DFT results

According to hybrid DFT (HSE06), the (100) facet of Ti-Nb-Mo compound Ti$_{2}$Nb$_{5}$Mo (space group #139) (9.1 Å thin film) has a calculated electronic band gap of 0.00 eV.

At the M08-HX level, Ag$_{4}$Hg$_{2}$SiGeS$_{6}$Te$_{2}$ (space group #6) shows a calculated electronic band gap of 3.49 eV.